First-principles data

Task: estimate the DD-PBE0 on HSE06 geometries result for the H_i–Si_N complex in β-silicon nitride (charge -1, spin 1/2, on the N site with 3 Si at a mean 1.74 Å, about C1 symmetry, nucleus: Si with 4 N at 1.70 to 1.74 Å, 4.05 Å from the atom with the most spin) (remark: this charge is never the stable one).
Answer: atomic spin population (Voronoi partitioning) 0.005 electrons

Q: What does RPBE//r²SCAN+rVV10 give for the etch step (*Ge)(*Si)(*SiH)SiH + F2(g) → (*Ge)(*SiH)SiHF + *SiF (F2 breaking the Si-Si back bond; Ge in place of one of the site's Si neighbours) on Si(100)-(2×1) surface with every surface dimer terminated by one H per atom (periodic surface cell, 1.18 nm² in area) (remark: not checked against measurements)?
A: The reaction energy from the separated reactants to the product is -6.05 eV.

Task: estimate the RPBE//rev-vdW-DF2 result for the reaction Ru(Me-amd)2(CO)2(g) + 2/5 (CH3)3CNH2(g) → Ru(s) + 16/5 CH3NHCHCH2(g) + 2 CO(g) + 3/5 N2(g) (Me-amd: N,N'-dimethylacetamidinate) (remark: this method missed its lab check, putting depositions too far uphill).
Answer: ΔE_rxn (electronic) 2.72 eV, reaction free energy at 200 °C with each gas at 1 bar -0.68 eV, reaction free energy at 300 °C with each gas at 1 bar -1.33 eV and reaction free energy at 400 °C with each gas at 1 bar -1.98 eV

Q: What does ωB97M-V//ωB97X-D3(BJ) give for the reaction Ru(C6H6)(g) + e⁻ → Ru(g) + C6H6⁺(g) + 2e⁻ (remark: not checked against measurements; an atom's spin-orbit lowering may be too small)?
A: The thermochemical threshold Eth(0 K) is 10.99 eV.